Calculated properties

Task: estimate the WC result for Mo3WRh8 (space group Cm) (remark: doubtful: it includes the strain energy of another functional's geometry).
Answer: enthalpy of mixing ΔH_mix from the Cmcm end members MoRh2 and WRh2 -0.437 meV atom⁻¹